Computed values

r2SCAN+rVV10 run on freestanding (-111)-oriented monoclinic HfO2 (P21/c) thin film with a thickness of 5 cation layers, 44 Å² surface cell, 5 H2O added to each of the top and bottom faces (remark: not checked against measurements) finished: energy relative to the bulk monoclinic (P21/c) phase and free H2O at 0 K = -192.5 meV per cation
PBEsol ΔSCF on r2SCAN+rVV10 geometries run on (101) face of alpha-cristobalite SiO2 carrying 4.9 hydroxyls per square nanometre as single silanols, C atom (in C7H11Ru; bonded to H, 2 C and Ru) of the adsorbed product of the step O-H* + Ru(EtCp)(dmpd) → O-Ru(dmpd)* + EtCpH (dmpd = 2,4-dimethylpentadienyl), coverage = 0.61/nm2 (remark: its lab check passed, but had no case like this; the product may have lower forms) finished: core-level C 1s binding energy (from the vacuum level of the adsorbate-free surface, calibrated to one measured line) = 290.66 eV
r2SCAN run on Ru (space group P63/mmc), fluorine at an interstitial site, ground-state configuration, F adjacent to 4 Ru finished: shortest F-Ru distance = 1.93 Å, distance of F from the nearest ideal Ru site = 1.48 Å
DD-RSH-CAM run on anatase (TiO2), substitutional aluminum impurity at the titanium site (remark: this charge state isn't settled) finished: distance from the Al atom to its nearest neighbour, O (charge +3) = 1.73 Å, displacement of the Al atom from the lattice site (charge +3) = 0.55 Å, distance from the Al atom to its nearest neighbour, O (charge +2) = 1.75 Å, displacement of the Al atom from the lattice site (charge +2) = 0.54 Å, distance from the Al atom to its nearest neighbour, O (charge -1) = 1.91 Å, displacement of the Al atom from the lattice site (charge -1) = 0.00 Å